crystal & symmetry & theory & elastic constant C$_{11}$ [GPa] & elastic constant C$_{12}$ [GPa] & elastic constant C$_{13}$ [GPa] & elastic constant C$_{22}$ [GPa] & elastic constant C$_{23}$ [GPa] & elastic constant C$_{33}$ [GPa] \\
\hline
Ba$_{2}$HgS$_{5}$ (barium mercury sulfide) & #62 & r2SCAN+rVV10 & 86.4 & 23.6 & 30.8 & 53.6 & 20.0 & 55.6 \\